Calculated properties

- threefold-coordinated Ga atom with one dangling bond and three N neighbours, near the interface between Al2O3 and Al0.25Ga0.75N(0001), 0.8 Å deep in Al0.25Ga0.75N, interface 1, Ga-face (0001) Al0.25Ga0.75N/Al2O3: HSE06 (remark: one site in one model; this method failed its lab check on Si and SiC) transition level above valence band of Al0.25Ga0.75N (+1/0) 3.00 eV, transition level above valence band of Al0.25Ga0.75N (0/-1) 3.42 eV
- N-Si2 dangling bond near the polar Al0.25Ga0.75N/Si3N4 interfaces, N-face (000-1) Al0.25Ga0.75N/a-Si3N4 interface 2, 3.4 Å into the Si3N4: TASK (remark: one site in one model; one charge is only metastable; the glass itself may hold the carrier; the defect moves or rebonds away from this site; the same calculation in HSE06 missed its lab check) transition level above valence band of Al0.25Ga0.75N (+1/0) 0.52 eV